1. orthorhombic KNa2PO4 (Pna21): DFT (PBEsol) e33,max 0.27 C/m2, highest longitudinal piezoelectric charge constant 13.4 pC/N, maximum piezoelectric voltage constant g33 185.8 mV m/N, max. piezoelectric shear coefficient d_shear 38.4 pC/N, hydrostatic piezoelectric charge coefficient 1.5 pC/N, maximum electromechanical coupling coefficient k_t² 1.8 %
2. orthorhombic ordered MnTe0.5S0.5 (Pmn21): r2SCAN+rVV10 e33,max 0.36 C/m2, highest longitudinal piezoelectric charge constant 10.5 pC/N, max. piezoelectric shear coefficient d_shear 10.2 pC/N, hydrostatic piezoelectric charge coefficient 3.8 pC/N, minimum principal converse piezoelectric coefficient d with the field along the polar axis -4.6 pC/N, maximum effective transverse piezoelectric coefficient e31,f 0.22 C/m2
3. monoclinic Bi2FeScO6 (P21): DFT (r2SCAN) e33,max 4.00 C/m2, highest longitudinal piezoelectric charge constant 80.9 pC/N, max. piezoelectric shear coefficient d_shear 79.7 pC/N, hydrostatic piezoelectric charge coefficient 50.5 pC/N, minimum principal converse piezoelectric coefficient d with the field along the polar axis -25.7 pC/N, maximum effective transverse piezoelectric coefficient e31,f 3.32 C/m2
4. monoclinic CsK3Fe4Si4O16 (P21): r2SCAN+U+rVV10 e33,max 1.97 C/m2
5. monoclinic MgAl3GeN5 (P21): DFT (PBEsol) e33,max 1.42 C/m2, highest longitudinal piezoelectric charge constant 5.9 pC/N, maximum piezoelectric voltage constant g33 60.7 mV m/N, max. piezoelectric shear coefficient d_shear 7.5 pC/N, hydrostatic piezoelectric charge coefficient 0.7 pC/N, maximum electromechanical coupling coefficient k_t² 6.7 %
6. rhombohedral LiVO3 (R3c): DFT (PBEsol) e33,max 3.87 C/m2, highest longitudinal piezoelectric charge constant 89.6 pC/N, maximum piezoelectric voltage constant g33 155.0 mV m/N, max. piezoelectric shear coefficient d_shear 184.5 pC/N, hydrostatic piezoelectric charge coefficient 9.4 pC/N, maximum electromechanical coupling coefficient k_t² 37.9 %
7. monoclinic KFeSiO4 (P21): r2SCAN+U+rVV10 e33,max 1.05 C/m2, highest longitudinal piezoelectric charge constant 11.5 pC/N, max. piezoelectric shear coefficient d_shear 17.1 pC/N, hydrostatic piezoelectric charge coefficient 9.7 pC/N, minimum principal converse piezoelectric coefficient d with the field along the polar axis -6.2 pC/N, maximum effective transverse piezoelectric coefficient e31,f 0.74 C/m2
8. tetragonal NaBa4Y2B8O18IBr2 (P42nm): DFT (r2SCAN) e33,max 0.84 C/m2, highest longitudinal piezoelectric charge constant 10.2 pC/N, maximum piezoelectric voltage constant g33 112.5 mV m/N, max. piezoelectric shear coefficient d_shear 13.8 pC/N, hydrostatic piezoelectric charge coefficient 2.8 pC/N, maximum electromechanical coupling coefficient k_t² 7.6 %